First-principles data

r2SCAN meta-GGA predicts that a free-standing 1.1 nm thick (100) film of Mo (Im-3m) (7 atomic layers, with 10.1 H atoms/nm² adsorbed in an ordered layer on the top face) (remark: this method missed its lab check on elements' work functions) has a (Φ$_{top}$ + Φ$_{bottom}$)/2 of 4.23 eV.